First-principles data

Task: estimate the r²SCAN+rVV10 with HSE06 band edges result for Fm-3m MgO(100) on Pm-3m SrZrO3(110), fit 2.
Answer: VBO (film − the substrate) 0.509 eV and CBO (film − the substrate) 2.35 eV

Task: estimate the r²SCAN+rVV10 result for hexagonal C(0001)/antifluorite K$_{2}$Te(111).
Answer: shortest distance across the interface 3.15 angstrom and interface dipole barrier 0.837 eV